Calculated properties

MS-PBEl predicts that the cerium manganese nickel germanide CeMnNiGe₂ (space group #119) (remark: doubtful: the average over energy may be far from the value at the Fermi level itself, and can even change the other way) has a DOS near E_F (about ±0.2 eV) of 1.232 states/eV per atom and a spin polarization near the Fermi level of 55.66 %.
r2SCAN meta-GGA gives the gallium arsenide GaAs (space group #10) a DOS near E_F (about ±0.2 eV) of 0.436 states/eV per atom and an average electron speed at the Fermi level of 12.58 10⁵ m/s.